Formula	Space group	Case	measured	Functional	Remark	Result
Mg4SnS4Te	R3m	on the lattice of Cd4SnS4Te	-	DFT-PBEsol	without LO-TO splitting	highest zone-center phonon frequency 319 cm⁻¹
SnKFI2	#11	-	-	SevenNet-l3i5+D3(BJ) (machine-learned potential)	doubtful: it relaxed to a cell whose proportions differ from the given one's by over 8%	volume 31.8 Å³ per atom
ordered Mg0.2Zn0.8S0.6Se0.4	#160	-	-	MACE-MPA-0 (machine-learned potential)	-	formation energy -0.88 eV per atom
inverse Heusler GaNiMn2	#216	-	-	HSEsol	-	lowest optical phonon at the zone centre (negative if imaginary) 147.5 cm⁻¹
AlMoMnW	#216	-	-	hybrid DFT (HSE06)	without LO-TO splitting	highest zone-center phonon frequency 312 cm⁻¹
ordered TiS0.5SeTe0.5	#156	-	-	r²SCAN+D3(BJ)	-	density of states within about 0.2 eV of the Fermi level 0.325 states/eV per atom
zinc-blende LiF	-	-	LiF (rock salt, Fm-3m): band gap 13.7 eV (mostly low-temperature values)	DD-r²SCANH	-	computed smallest direct gap 14.15 eV
W2ReS5Te	Cm	-	-	r²SCAN-L	-	density of states within about 0.4 eV of the Fermi level 0.332 states/eV per atom
Al2In2Sc3N7	#166	+1% biaxial strain in the (0001) plane	-	PET-OMat-S (machine-learned potential)	-	lowest optical phonon at the zone centre (negative if imaginary) 70.43 cm⁻¹
V5Al	Cmmm	-	-	TM	-	volume 13.6 Å³ per atom
AlNb2Ta	#123	-	-	DFT (r2SCAN)	-	formation energy -0.20 eV per atom
ZrScGe2As2	#99	-	-	MACE-MPA-0 (machine-learned potential)	-	bulk modulus 82 GPa
ordered AgHgScTe0.5S2.5	#1	-	-	PET-OMAD-S (machine-learned potential)	-	bulk modulus 55 GPa
Al2B3N5	#119	at 2.5 GPa	-	hybrid DFT (HSE06)	-	computed smallest direct gap 4.660 eV
ordered SnSe0.5S1.5	#166	-	-	DFT (LDA)	-	volume 22.9 Å³ per atom
Pt2ZrSSe5	#156	+2.25% uniaxial strain along [0001], other dimensions held	-	LDA+SOC	-	density of states within about 0.2 eV of the Fermi level 0.142 states/eV per atom
K5CuSbAs	R3m	-	-	DFT (r2SCAN)	-	lowest optical phonon at the zone centre (negative if imaginary) 42.73 cm⁻¹
InRu2Y3	#123	+1% biaxial strain in the (110) plane	-	hybrid DFT (HSE06)	-	volume 22.1 Å³ per atom
SrBaCsO6I	#146	-	-	DFT (r2SCAN)	doubtful	volume 18.8 Å³ per atom
Au2Al2SSe3	C2	-	-	DFT (LDA)	-	computed band gap 1.47 eV
InAcLi2Se3S	#8	-	-	PET-OMat-S+D3(BJ) (machine-learned potential)	-	volume 23.3 Å³ per atom
half-Heusler SnIrNb	-	-1.6% biaxial strain in the (001) plane	-	WC	-	computed smallest direct gap 0.927 eV
Nb5Mo	Cmmm	-	-	TM	-	volume 17.4 Å³ per atom
ordered CdS0.2Te0.8	#44	-	-	SCAN	doubtful: it includes the strain energy of another functional's geometry	formation energy -0.52 eV per atom